Computed values

a-InGaZnO₄ (cooling rate 3 K/ps), O atom (bonded to 1 Ga and 3 Zn; 3.16 Å from the defect) at interstitial H (charge -1; as a hydroxyl; nearest metals Zn at 2.5 Å, Ga at 2.7 Å, Ga at 2.8 Å, Zn at 2.8 Å and In at 2.9 Å) by r²SCAN (remark: such values missed their lab check; a learned potential made the glass; metals trap two of the electrons, and in HSE06 such forms are almost never as stable as charge +1) → quadrupole coupling C_Q of ¹⁷O 2.54 MHz, field-gradient asymmetry η 0.53